Formula; Space group; Case; Functional; Remark; Result
gas-phase dissociation SiF3(OEt) → SiF2(OEt) + F; -; -; B2GP-PLYP-D3(BJ)//ωB97X-D3(BJ); not checked against measurements; bond dissociation energy at 0 K 6.98 eV
zinc-blende indium antimonide; No. 216; point defect Cr_In; r2SCAN+rVV10; -; net atomic charge of Cr from Bader analysis, defect charge state 0 0.78 e
O vacancy near the interface of La-doped HfO2/SiO2 on Si(001); -; 0.2 Å into the amorphous HfO2 from interface 2, the first interface of SiO2 with HfO2, total charge 0, reaction: the O vacancy + H2 → 2 H on its cations; HSE06 + transition-state theory with a kT/h prefactor; "one path at one site in one model; the bonds that change differ from those named; not checked against measurements"; "base-10 logarithm of the zero-point-corrected forward rate in s⁻¹ at 125 °C 10.7; base-10 logarithm of the zero-point-corrected forward rate in s⁻¹ at 400 °C 11.8; zero-point-corrected log10 of the reverse reaction rate in s⁻¹ at 125 °C 6.3; zero-point-corrected log10 of the reverse reaction rate in s⁻¹ at 400 °C 9.2"
α-quartz silica; No. 154; F_i–As_Si, charge -1, spin 1/2, about C1 symmetry, nucleus: As with 4 O at 1.77 to 1.86 Å and 1 F at 1.84 Å, part of the defect and with the most spin; DFT-HSE06; "this charge is never the stable one; the isotropic part lacks core polarization; in a test radical the isotropic part was over 25% off the all-electron value"; "isotropic part of the ⁷⁵As hyperfine interaction 4839 MHz; ⁷⁵As anisotropic hyperfine constant b (A∥ = a + 2b) 97.5 MHz"
zircon-type hafnium silicate; -; point defect V_Hf, charge +1, spin 1/2, about C1 symmetry, nucleus: O with 1 Si at 1.60 Å and 2 Hf at 2.14 to 2.29 Å, 2.76 Å from the atom with the most spin; DD-PBE0 on HSE06 geometries; the state is in doubt; "¹⁷O isotropic hyperfine coupling constant -1.77 MHz; ¹⁷O anisotropic HFCC A_aniso (A∥ = A_iso + 2A_aniso) -4.47 MHz; electric quadrupole interaction constant eQV_zz/h of O-17 -2.90 MHz; Voronoi spin population of the atom 0.022 electrons"
shorted FeCAP made of (001)-oriented Pca21 Hf0.5Zr0.5O2 and (111)-oriented, titanium-terminated TiN electrodes; -; 8 cation planes thick, ordered alloy, rock-salt TiN strained to fit the film, abrupt single-domain model, polarization counted from cubic fluorite, with Ti in place of all the outermost cations at its top interface, polarized toward the top interface; TASK on r2SCAN+rVV10 geometries; "not checked against measurements; sensitive to spin; the film became distorted at an interface"; electric field in the film perpendicular to the interfaces (positive in the polarisation direction) -2.6 MV/cm
H + TiCl3 → HCl + TiCl2 (abstraction, gas phase); -; -; collision-limit rate theory on CCSD(T)//ωB97X-D3(BJ); "not checked against measurements; no saddle was found, and the real rate may be far lower; one step's saddle wasn't found in DFT"; "log10 of an upper limit on the rate constant (cm³ molecule⁻¹ s⁻¹) at 100 °C in the high-pressure limit -8.9; log10 of an upper limit on the rate constant (cm³ molecule⁻¹ s⁻¹) at 200 °C in the high-pressure limit -8.8; log10 of an upper limit on the rate constant (cm³ molecule⁻¹ s⁻¹) at 300 °C in the high-pressure limit -8.7; log10 of an upper limit on the rate constant (cm³ molecule⁻¹ s⁻¹) at 400 °C in the high-pressure limit -8.7"
Mo(110) (clean surface); -; "reaction MoO2(acac)2 → C10H13MoO6* + H* (by C-H scission; MoO2(acac)2 = bis(acetylacetonato)dioxomolybdenum) at a full inhibitor layer of bis(dimethylamino)dimethylsilane (bound by SiMe2(NMe2)2 → SiC6H17N2* + ½ H2; 2.0 per nm²), 1.54 nm² cell, gas at 10 Pa"; transition-state theory on rev-vdW-DF2//r2SCAN+rVV10; "not checked against measurements; the adsorbed precursor is ionized, so this holds only at about one per cell; the inhibitors move aside, over an unknown barrier; with estimated vibrations"; "Arrhenius activation energy for reaction from the adsorbed state (250 °C) 0.79 eV; base-10 logarithm of the unimolecular rate constant from the adsorbed state in s⁻¹ at 250 °C 1.8"